Relaxed structures from a DFT study of the reaction C6H11O* + H* → C6H12O at a full inhibitor layer of 3-hexyne (bound by hexyne + H* → C6H11*; 3.1 per nm²) on TiN(111), with a full layer of O in the places of the next N, and H on one O in three

They can include metastable forms and reference structures, such as a clean host or a free molecule. Learned potentials proposed many of the starting structures, and made any amorphous part.

A slab (C30H57N63O42Ti84), relaxed in r2SCAN+rVV10 with the first 84 atoms held:
276
Lattice="13.6884 0 0 -6.8442 11.8545 0 0 0 30" pbc="T T F"
O 4.563 0 6
O 1.629 0.565 6
O 12.385 1.129 6
O 9.452 1.694 6
O 6.518 2.258 6
O 3.585 2.823 6
O 0.652 3.387 6
O -2.281 3.952 6
O 8.474 4.516 6
O 5.541 5.081 6
O 2.607 5.645 6
O -0.326 6.21 6
O -3.259 6.774 6
O 7.496 7.339 6
O 4.563 7.903 6
O 1.63 8.467 6
O -1.304 9.032 6
O -4.237 9.597 6
O 6.518 10.161 6
O 3.585 10.726 6
O 0.652 11.29 6
Ti 9.126 0 6.95
Ti 6.192 0.565 6.95
Ti 3.259 1.129 6.95
Ti 0.326 1.694 6.95
Ti 11.081 2.258 6.95
Ti 8.148 2.823 6.95
Ti 5.215 3.387 6.95
Ti 2.281 3.952 6.95
Ti -0.652 4.516 6.95
Ti 10.103 5.081 6.95
Ti 7.17 5.645 6.95
Ti 4.237 6.21 6.95
Ti 1.304 6.774 6.95
Ti -1.63 7.339 6.95
Ti -4.563 7.903 6.95
Ti 6.192 8.467 6.95
Ti 3.259 9.032 6.95
Ti 0.326 9.597 6.95
Ti -2.607 10.161 6.95
Ti -5.541 10.726 6.95
Ti 5.215 11.29 6.95
N 0 0 8.169
N 10.755 0.565 8.169
N 7.822 1.129 8.169
N 4.889 1.694 8.169
N 1.956 2.258 8.169
N -0.978 2.823 8.169
N 9.777 3.387 8.169
N 6.844 3.952 8.169
N 3.911 4.516 8.169
N 0.978 5.081 8.169
N -1.956 5.645 8.169
N 8.8 6.21 8.169
N 5.866 6.774 8.169
N 2.933 7.339 8.169
N 0 7.903 8.169
N -2.933 8.467 8.169
N 7.822 9.032 8.169
N 4.889 9.597 8.169
N 1.956 10.161 8.169
N -0.978 10.726 8.169
N -3.911 11.29 8.169
Ti 4.563 0 9.389
Ti 1.629 0.565 9.389
Ti 12.385 1.129 9.389
Ti 9.452 1.694 9.389
Ti 6.518 2.258 9.389
Ti 3.585 2.823 9.389
Ti 0.652 3.387 9.389
Ti -2.281 3.952 9.389
Ti 8.474 4.516 9.389
Ti 5.541 5.081 9.389
Ti 2.607 5.645 9.389
Ti -0.326 6.21 9.389
Ti -3.259 6.774 9.389
Ti 7.496 7.339 9.389
Ti 4.563 7.903 9.389
Ti 1.63 8.467 9.389
Ti -1.304 9.032 9.389
Ti -4.237 9.597 9.389
Ti 6.518 10.161 9.389
Ti 3.585 10.726 9.389
Ti 0.652 11.29 9.389
N 9.127 0.002 10.608
N 6.188 0.559 10.612
N 3.261 1.126 10.618
N 0.329 1.696 10.613
N 11.082 2.261 10.611
N 8.151 2.817 10.614
N 5.226 3.38 10.608
N 2.289 3.952 10.614
N -0.653 4.518 10.61
N 10.102 5.085 10.613
N 7.173 5.644 10.618
N 4.236 6.207 10.611
N 1.303 6.775 10.61
N -1.624 7.339 10.611
N -4.561 7.899 10.616
N 6.198 8.466 10.61
N 3.262 9.032 10.614
N 0.324 9.599 10.618
N -2.609 10.158 10.617
N -5.533 10.72 10.608
N 5.218 11.293 10.614
Ti 10.755 0.558 11.819
Ti 7.808 1.119 11.832
Ti 1.958 2.255 11.828
Ti -0.971 2.835 11.844
Ti 9.774 3.404 11.841
Ti 6.859 3.953 11.825
Ti 3.937 4.495 11.838
Ti 0.977 5.069 11.828
Ti -1.964 5.648 11.814
Ti 5.872 6.779 11.841
Ti 2.945 7.343 11.826
Ti 7.817 9.033 11.846
Ti 4.901 9.597 11.818
Ti 1.96 10.164 11.836
Ti -0.99 10.722 11.829
Ti -6.816 11.851 11.836
Ti 4.893 1.689 11.865
Ti 8.807 6.195 11.854
Ti -0.003 7.901 11.852
Ti -2.927 8.455 11.857
Ti -3.902 11.29 11.852
N 12.381 1.136 13.043
N 1.641 0.566 13.079
N 9.46 1.689 13.05
N 6.525 2.27 13.067
N 3.582 2.832 13.057
N 0.674 3.375 13.065
N -2.271 3.941 13.056
N 8.469 4.514 13.079
N 5.537 5.079 13.054
N 2.607 5.653 13.051
N -0.321 6.201 13.063
N -3.26 6.766 13.079
N 7.504 7.339 13.069
N 4.566 7.913 13.069
N 1.63 8.453 13.057
N -1.292 9.032 13.064
N -4.234 9.609 13.066
N 6.502 10.152 13.058
N 3.58 10.72 13.057
N 0.65 11.285 13.068
N -2.267 11.843 13.082
Ti 3.305 1.161 14.209
Ti 0.289 1.677 14.246
Ti 8.189 2.793 14.238
Ti -0.611 4.489 14.23
Ti 10.123 5.03 14.211
Ti 7.116 5.662 14.215
Ti -1.625 7.364 14.241
Ti -2.591 10.105 14.237
Ti -5.616 10.7 14.245
Ti 5.215 11.322 14.22
Ti 6.206 0.607 14.263
Ti 11.085 2.266 14.323
Ti 5.182 3.37 14.26
Ti 2.302 4.001 14.256
Ti 4.232 6.219 14.281
Ti 1.304 6.786 14.33
Ti -4.55 7.976 14.255
Ti 6.222 8.44 14.273
Ti 3.211 9.025 14.251
Ti 0.363 9.574 14.257
Ti 2.272 11.852 14.297
O 10.743 0.583 15.211
O 7.834 1.1 15.235
O -0.973 2.808 15.234
O 3.933 4.538 15.229
O 1.001 5.087 15.231
O 5.853 6.777 15.237
O 2.936 7.324 15.245
O 0.006 7.873 15.233
O 1.968 10.172 15.249
O 6.83 11.841 15.215
O 4.896 1.702 15.252
O 9.798 3.381 15.257
O -2.935 8.459 15.252
O 7.825 9.034 15.265
O 8.784 6.194 15.378
O -3.907 11.292 15.379
O 1.97 2.267 15.519
O 6.869 3.944 15.513
O -1.92 5.604 15.508
O 4.867 9.657 15.509
O -0.95 10.716 15.538
H 8.785 6.127 16.344
H -3.925 11.403 16.342
H 0.646 0.589 16.94
C 2.115 2.065 16.91
H 8.247 2.333 16.888
C 6.883 3.982 16.929
H -0.136 4.477 16.929
C -1.92 5.62 16.917
H -1.431 8.623 16.887
C 4.785 9.685 16.922
H 3.962 3.132 16.958
H 5.506 5.524 16.97
H -3.281 7.204 17
C -1 10.689 16.954
H 5.254 11.774 16.953
H 5.785 0.914 17.101
H 4.724 7.605 17.056
H 2.697 11.549 17.207
H 2.151 4.857 17.318
H 1.153 8.998 17.25
H 11.564 2.872 17.431
C 1.373 1.138 17.524
C 3.117 2.926 17.607
C 7.77 2.986 17.611
C -0.952 4.703 17.608
C 6.108 4.861 17.573
C -2.71 6.479 17.567
C 4.706 8.539 17.599
C -0.987 9.329 17.577
C 4.785 11.032 17.594
C -1.063 11.833 17.644
H 9.525 4.21 17.897
C 0.394 8.813 18.009
C 3.404 11.532 18.032
C 2.528 4.237 18.132
H 7.126 2.335 18.204
C -1.515 3.393 18.168
H 0.348 7.734 18.174
H 10.333 0.692 18.43
H 3.506 2.341 18.442
H -0.684 2.737 18.435
H -0.505 5.274 18.428
H -1.648 9.356 18.449
H -5.486 10.459 18.402
C 8.842 3.606 18.496
H 5.426 10.952 18.477
H -3.834 11.047 18.629
H 3.292 4.81 18.661
H 1.706 4.042 18.824
H 2.98 10.897 18.811
H 0.724 9.285 18.935
C 1.483 0.705 18.95
H 9.43 2.818 18.968
H -4.135 8.297 19.044
C -4.857 11.113 19.014
C 5.684 0.057 19.142
H 11.569 3.56 19.059
C 5.996 5.055 19.066
C -2.775 6.607 19.059
H 8.757 6.732 19.149
C 4.63 8.472 19.098
H 5.18 5.76 19.226
H 8.432 4.233 19.287
H 6.669 7.745 19.292
H 0.492 0.753 19.417
H 5.077 0.932 19.397
H 6.884 5.574 19.442
H -1.911 7.182 19.421
H 4.088 7.563 19.374
H 7.627 0.994 19.533
H 2.133 1.358 19.537
H -2.705 5.627 19.538
C -4.062 7.301 19.488
H 4.042 9.299 19.499
H -1.699 11.045 19.536
H 4.893 3.259 19.599
H 6.486 9.447 19.667
C 6.01 8.471 19.764
H 0.768 11.112 19.755
C 7.02 0.161 19.889
H 6.599 3.174 20.029
C 5.741 3.84 19.959
H -4.857 10.724 20.035
H -4.13 7.406 20.572
H 5.94 8.234 20.828
H 6.847 0.302 20.959
H 5.508 4.177 20.972

A slab (C24H45N63O41Ti84), relaxed in r2SCAN+rVV10 with the first 84 atoms held:
257
Lattice="13.6884 0 0 -6.8442 11.8545 0 0 0 30" pbc="T T F"
O 4.563 0 6
O 1.629 0.565 6
O 12.385 1.129 6
O 9.452 1.694 6
O 6.518 2.258 6
O 3.585 2.823 6
O 0.652 3.387 6
O -2.281 3.952 6
O 8.474 4.516 6
O 5.541 5.081 6
O 2.607 5.645 6
O -0.326 6.21 6
O -3.259 6.774 6
O 7.496 7.339 6
O 4.563 7.903 6
O 1.63 8.467 6
O -1.304 9.032 6
O -4.237 9.597 6
O 6.518 10.161 6
O 3.585 10.726 6
O 0.652 11.29 6
Ti 9.126 0 6.95
Ti 6.192 0.565 6.95
Ti 3.259 1.129 6.95
Ti 0.326 1.694 6.95
Ti 11.081 2.258 6.95
Ti 8.148 2.823 6.95
Ti 5.215 3.387 6.95
Ti 2.281 3.952 6.95
Ti -0.652 4.516 6.95
Ti 10.103 5.081 6.95
Ti 7.17 5.645 6.95
Ti 4.237 6.21 6.95
Ti 1.304 6.774 6.95
Ti -1.63 7.339 6.95
Ti -4.563 7.903 6.95
Ti 6.192 8.467 6.95
Ti 3.259 9.032 6.95
Ti 0.326 9.597 6.95
Ti -2.607 10.161 6.95
Ti -5.541 10.726 6.95
Ti 5.215 11.29 6.95
N 0 0 8.169
N 10.755 0.565 8.169
N 7.822 1.129 8.169
N 4.889 1.694 8.169
N 1.956 2.258 8.169
N -0.978 2.823 8.169
N 9.777 3.387 8.169
N 6.844 3.952 8.169
N 3.911 4.516 8.169
N 0.978 5.081 8.169
N -1.956 5.645 8.169
N 8.8 6.21 8.169
N 5.866 6.774 8.169
N 2.933 7.339 8.169
N 0 7.903 8.169
N -2.933 8.467 8.169
N 7.822 9.032 8.169
N 4.889 9.597 8.169
N 1.956 10.161 8.169
N -0.978 10.726 8.169
N -3.911 11.29 8.169
Ti 4.563 0 9.389
Ti 1.629 0.565 9.389
Ti 12.385 1.129 9.389
Ti 9.452 1.694 9.389
Ti 6.518 2.258 9.389
Ti 3.585 2.823 9.389
Ti 0.652 3.387 9.389
Ti -2.281 3.952 9.389
Ti 8.474 4.516 9.389
Ti 5.541 5.081 9.389
Ti 2.607 5.645 9.389
Ti -0.326 6.21 9.389
Ti -3.259 6.774 9.389
Ti 7.496 7.339 9.389
Ti 4.563 7.903 9.389
Ti 1.63 8.467 9.389
Ti -1.304 9.032 9.389
Ti -4.237 9.597 9.389
Ti 6.518 10.161 9.389
Ti 3.585 10.726 9.389
Ti 0.652 11.29 9.389
N 9.128 0.002 10.608
N 6.192 0.56 10.611
N 3.261 1.13 10.614
N 0.329 1.696 10.614
N 11.079 2.262 10.609
N 8.152 2.82 10.616
N 5.227 3.383 10.61
N 2.289 3.957 10.612
N -0.656 4.521 10.612
N 10.1 5.088 10.615
N 7.175 5.642 10.621
N 4.241 6.208 10.61
N 1.304 6.775 10.611
N -1.625 7.337 10.611
N -4.562 7.9 10.619
N 6.198 8.463 10.612
N 3.26 9.031 10.613
N 0.329 9.593 10.619
N -2.61 10.155 10.613
N -5.536 10.718 10.605
N 5.218 11.288 10.614
Ti 10.761 0.561 11.811
Ti 7.812 1.121 11.838
Ti 4.903 1.697 11.848
Ti 1.96 2.27 11.814
Ti -0.975 2.838 11.837
Ti 9.778 3.409 11.846
Ti 6.857 3.952 11.841
Ti 3.941 4.496 11.833
Ti 0.971 5.072 11.826
Ti -1.968 5.649 11.829
Ti 2.945 7.342 11.816
Ti 7.811 9.035 11.848
Ti 4.892 9.586 11.813
Ti 1.966 10.166 11.839
Ti -0.982 10.716 11.809
Ti -3.908 11.287 11.835
Ti -6.825 11.844 11.823
Ti 8.805 6.198 11.862
Ti 5.878 6.775 11.851
Ti -0.005 7.895 11.853
Ti -2.918 8.449 11.852
N 1.631 0.559 13.049
N 12.401 1.136 13.037
N 0.664 3.381 13.048
N 2.599 5.633 13.045
N 4.565 0.007 13.059
N 9.464 1.688 13.052
N 6.521 2.271 13.077
N 3.58 2.82 13.051
N -2.269 3.942 13.062
N 8.472 4.515 13.09
N 5.537 5.07 13.07
N -0.322 6.208 13.079
N -3.255 6.771 13.088
N 7.506 7.331 13.078
N 4.571 7.911 13.069
N 1.629 8.447 13.057
N -1.302 9.045 13.068
N -4.247 9.612 13.058
N 6.52 10.162 13.075
N 3.591 10.72 13.054
N 0.651 11.291 13.061
Ti 3.299 1.104 14.234
Ti 0.277 1.676 14.238
Ti -0.611 4.491 14.237
Ti 10.126 5.036 14.222
Ti 7.117 5.654 14.244
Ti 0.351 9.582 14.238
Ti -2.644 10.151 14.248
Ti 5.22 11.313 14.218
Ti 6.208 0.605 14.255
Ti 11.074 2.265 14.308
Ti 8.186 2.791 14.251
Ti 5.157 3.357 14.278
Ti 2.29 4.015 14.254
Ti 4.241 6.217 14.267
Ti 1.292 6.798 14.349
Ti -1.624 7.39 14.266
Ti -4.548 7.977 14.251
Ti 6.227 8.438 14.27
Ti 3.221 9.015 14.251
Ti -5.543 10.745 14.345
Ti 2.286 11.853 14.305
O 0.027 0.022 15.244
O 10.754 0.579 15.215
O 7.837 1.089 15.229
O -0.956 2.791 15.227
O 3.891 4.513 15.234
O 1.004 5.065 15.25
O 5.854 6.771 15.246
O 2.935 7.319 15.241
O -2.933 8.487 15.247
O 1.987 10.172 15.223
O -3.924 11.323 15.239
O 4.875 1.685 15.257
O 9.803 3.383 15.257
O 0.008 7.888 15.255
O 7.826 9.049 15.261
O 8.802 6.206 15.395
O 6.866 3.917 15.521
O -1.921 5.62 15.514
O 4.874 9.643 15.498
O -0.985 10.708 15.5
H 8.859 6.175 16.361
C 6.728 3.838 16.946
H 5.355 5.364 16.87
C -1.934 5.637 16.93
H 0.823 9.569 16.948
C 4.847 9.644 16.917
C -0.951 10.673 16.92
H 4.38 0.314 17.004
H 8.529 2.762 17.037
H -0.397 4.159 16.981
H -3.031 7.416 16.997
H 4.723 7.564 17.007
H 5.355 11.724 16.951
H 7.121 1.787 17.302
H 11.102 2.914 17.279
H -3.639 9.911 17.254
H 2.817 11.528 17.296
C 5.851 4.662 17.523
C 0.045 10.037 17.534
C 7.566 2.756 17.553
C -1.183 4.541 17.628
C -2.581 6.615 17.571
C 4.762 8.485 17.57
C 4.907 10.979 17.603
C -2.069 11.375 17.634
C 11.622 3.388 18.11
C -3.201 10.45 18.092
C 3.545 11.473 18.104
H 3.446 3.637 18.259
H 5.21 0.013 18.51
H 10.49 0.614 18.541
H -0.672 4.99 18.483
H 5.589 10.881 18.452
H -1.457 2.63 18.608
H -3.994 11.033 18.566
H 4.675 2.503 18.807
H 10.868 3.742 18.818
H -2.837 9.718 18.815
C 5.287 4.587 18.913
H 1.859 8.514 18.872
H 3.143 10.802 18.866
C 4.23 3.48 19.004
H 6.596 7.102 18.99
H 0.286 7.739 19.013
H 9.102 7.799 18.971
C 0.209 9.907 19.016
C 7.842 2.815 19.051
H 4.813 5.543 19.14
C -2.696 6.743 19.056
C 4.828 8.361 19.06
H 8.936 6.058 19.188
H 8.609 2.075 19.288
H 6.936 8.806 19.269
H 8.217 3.793 19.359
H -2.124 7.621 19.382
H 4.128 7.585 19.387
C 0.885 8.583 19.364
H 0.828 10.735 19.389
C 9.534 6.929 19.47
C 6.245 7.996 19.509
H -0.75 9.99 19.533
H -2.266 5.884 19.571
H 4.513 9.28 19.556
H 6.965 2.576 19.653
H 6.051 4.436 19.674
H 3.766 3.458 19.993
H 1.036 8.478 20.441
H 9.433 7.075 20.547
H 6.292 7.808 20.585
